Simulation summary

| formula | space group | functional | shear modulus [GPa] | Young's modulus E [GPa] |
|---|---|---|---|---|
| Ti₃ZrN | #221 | r²SCAN | 69 | 181 |